Simulation summary

According to r2SCAN+SOC, Sc3Pd2Zn (#123) (remark: doubtful: it includes the strain energy of another functional's geometry) has an E_form of -0.77 eV/atom.

According to TM, FrLiHgS2 (#119) (remark: doubtful: it includes the strain energy of another functional's geometry) has an E_form of -0.95 eV/atom.

According to r2SCAN, Zr4Ir4Cu4Al3Ga (P-43m) has an E_form of -0.68 eV/atom.

According to SCAN+rVV10, Mn5B2Ga (#140) (remark: doubtful: it includes the strain energy of another functional's geometry) has an E_form of -0.26 eV/atom.

According to MACE-MPA-0 (machine-learned potential), Ti2Co3Pt3 (#166) has an E_form of -0.57 eV/atom.

According to PBEsol, Y2Ni2Se (#166) has an E_form of -0.99 eV/atom.

At the r2SCAN level, ZnCd5S5Se (#3) shows an E_form of -0.83 eV/atom.

At the r2SCAN+rVV10 level, SrSnS3 (#148) shows an E_form of -1.31 eV/atom.